4H-silicon carbide, point defect Al_C, 4H polytype, Al on the hexagonal C site and relaxed off it, resembling an interstitial next to a vacancy, q = +3, 2 unpaired electrons, carrier scattering excluded, 1e20 defects/cm³, averaged over directions by r2SCAN + T-matrix and Boltzmann transport (remark: this method missed its lab check on dopants that give free carriers; the defect's scattering is probably a little low; leaves out scattering by the defect's spin or reorientation) => 300 K lattice thermal conductivity with phonon MFPs boundary-limited to 20 nm 21.2 W/mK, 300 K lattice thermal conductivity with phonon MFPs boundary-limited to 100 nm 40.0 W/mK, 300 K lattice thermal conductivity with phonon MFPs boundary-limited to 1000 nm 67.5 W/mK